NiPt4Co2Fe (P2/m), +1% biaxial strain in the (100) plane; N12; electronic DOS in a window of about ±0.2 eV centered on the Fermi energy 1.190 states/eV per atom; spin polarization near EF -60.90 %; maximum atom-resolved spin moment 2.792 μB
CuPt-ordered InAs0.5Sb0.5, at 2 GPa; r²SCAN; electronic DOS in a window of about ±0.2 eV centered on the Fermi energy 0.021 states/eV per atom
Mo4ZrN4 (I4/m); GGA-PBEsol (remark: without LO-TO splitting); highest phonon wavenumber at q = 0 (without LO–TO splitting) 593 cm⁻¹
MoCoPt2 (P4/mmm); r²SCAN; net spin moment 0.67 Bohr magnetons per atom
C13H16Ru (P2_12_12_1), at 8 GPa; HISS; calculated band-gap energy 4.49 eV
Ga6Cr6Mn (Immm); PET-OMat-S (machine-learned potential); VRH shear modulus G 66.32 GPa; modulus of elasticity (Hill average) 169.7 GPa; Hill-averaged Poisson ratio 0.279; longitudinal wave velocity of the polycrystalline aggregate 5.539 km s⁻¹; vt (polycrystal) 3.065 km s⁻¹; θD from elastic constants 419.8 K
Ag2Cu4MoTi (P-4m2); r²SCAN+rVV10; net spin moment 0.63 Bohr magnetons per atom
ordered CuGa0.5Al0.5S2 (I-4), +3% uniaxial strain along [110]; HSE; c 10.29 Å; density ρ 3.849 g/cm3; mean nearest-neighbour distance 2.285 Å; distance from sulfur to the closest atom in its first coordination shell 2.261 Å; largest S–ligand distance in the first coordination shell 2.357 Å; mean ε_trans -1.025 %
CoRu3Hf4 (Pmmm), -0.5% biaxial strain in the (001) plane; PET-OMat-S (machine-learned potential); total energy per atom referenced to zero strain 0.834 meV atom⁻¹; direction-averaged in-plane stress σip (positive for tension) -1.608 GPa
Al3CuAg2Mo2 (P4mm); HSE; elastic stiffness coefficient c33 211.3 GPa; elastic stiffness coefficient c44 65.75 GPa; Hill-averaged Poisson ratio 0.313
TiZr4ScSi4 (P4/m); DFT-LDA; formation energy per atom -0.92 eV/atom
ordered Ba0.5Sr0.25Ca0.25S (Cmmm); DFT-LDA (remark: doubtful: it includes the strain energy of another functional's geometry); relative energy vs. P2/m ordering 46.08 meV atom⁻¹
Heusler NbCo2Al (Fm-3m); GAM; net spin moment 0.50 Bohr magnetons per atom; vs expt.: saturation moment per atom = 0.338 μB (at 4.2 or 5 K)
TaRu4 (I4/m); MACE-MPA-0 (machine-learned potential) (remark: without LO-TO splitting); highest phonon wavenumber at q = 0 (without LO–TO splitting) 172 cm⁻¹
Cu2In3Ca2 (C2/m); GGA-PBEsol; electronic DOS in a window of about ±0.2 eV centered on the Fermi energy 0.458 states/eV per atom
ScCs2I5 (P4/mmm); r²SCAN; volume 50.9 Å3/atom
Al2Pt4MnCr (P4/mmm), on the lattice of CrMnRh4Al2; HSE; electronic DOS in a window of about ±0.2 eV centered on the Fermi energy 0.436 states/eV per atom; spin polarization near EF -21.04 %; maximum atom-resolved spin moment 4.211 μB
Mo3NbSe6Te2 (Cm); MS-PBEl; electronic DOS in a window of about ±0.4 eV centered on the Fermi energy 0.314 states/eV per atom
Mg2CdZn2Se5 (I-4m2), +3.6% uniaxial strain along [100]; GGA-PBEsol; electron band mass 0.12 m_0
C6H2B2Cl2Se4 (P-1), -1% biaxial strain in the (001) plane; r²SCAN+D3(BJ); calculated direct gap Eg,dir 3.204 eV
Ti5In4Ga (P4/mmm), +3% uniaxial strain along [110], other dimensions held; r²SCAN; electronic DOS in a window of about ±0.2 eV centered on the Fermi energy 0.747 states/eV per atom; uniaxial stress (tension positive) 4.833 GPa
FrK2Ag3Sb2 (R-3m); GGA-PBEsol (remark: doubtful); ε(0) 13.7
CaIrRhO6 (P-31m); SevenNet-l3i5 (machine-learned potential); volume 13.1 Å3/atom
PdF2-type NiF2; HSE; net spin moment 0.67 Bohr magnetons per atom
tetragonal Ru2Sr3O7, -2% biaxial strain in the (110) plane; r²SCAN+D3(BJ); electronic DOS in a window of about ±0.4 eV centered on the Fermi energy 0.236 states/eV per atom; spin polarization near EF -80.30 %; maximum atom-resolved spin moment 1.237 μB
AuNiAg2 (P4/mmm), at 1.5 GPa; DFT-LDA; average Fermi velocity 4.932 10⁵ m/s
Na2MnTeO6 (R3), spins ferromagnetic; LAK; maximum atom-resolved spin moment 2.853 μB
Ti2TaSi2C5 (P3m1); HSE; min. optical phonon freq. at Γ (imag. as negative) 62.52 cm⁻¹
SnK2SeTe (P2_1/m), +2.25% uniaxial strain along [010]; GGA-PBEsol; volume 38.5 Å3/atom
SnZn3S4 (Pm-3m); PET-MAD-S 1.6 (machine-learned potential); longitudinal wave velocity of the polycrystalline aggregate 5.100 km s⁻¹; vt (polycrystal) 2.757 km s⁻¹; θD from elastic constants 348.8 K
Hf2ZrS5Se (P3m1); PET-OMAD-S+D3(BJ) (machine-learned potential); elastic stiffness coefficient c44 20.37 GPa; Hill-averaged Poisson ratio 0.217
CCl3F3Si (C2/m); r²SCAN+D3(BJ) (remark: doubtful); orientationally averaged effective hole mass (harmonic average) 3.345 m_0